Computed values

(101) face of alpha-cristobalite SiO₂ carrying 4.9 hydroxyls per square nanometre as single silanols, C atom (in C13H17HfO4; bonded to 3 C and Hf) of the adsorbed product of the step O-Hf(MeCp)2(OMe)* + O3 → O-Hf(MeCp)(OMe)(MeCpO3)* (earlier: Hf(MeCp)2Me(OMe) binds at O-H and loses Me as CH4), adsorbed at a surface density of 0.61 × 10¹⁴ per cm² by r2SCAN ΔSCF on r2SCAN+rVV10 geometries (remark: not checked against measurements; the product may have lower forms) => core-level C 1s binding-energy shift (relative to C bonded to 3 C and Hf in gaseous Hf(MeCp)2Me(OMe)) 0.56 eV, initial-state part of the C 1s shift (relative to C bonded to 3 C and Hf in gaseous Hf(MeCp)2Me(OMe)) 1.07 eV, final-state (screening) part of the C 1s shift (relative to C bonded to 3 C and Hf in gaseous Hf(MeCp)2Me(OMe)) -0.51 eV